Formula & Space group & Method & Strongest infrared line wavenumber [1/cm] & Integrated molar absorption coefficient of the strongest IR band [km/mol] & sum of IR intensities [km/mol] & Maximum polar LO phonon wavenumber [1/cm] \\
\hline
Ba3In4O9 & R32 & r2SCAN & 289 & 2857 & 11084 & 678 \\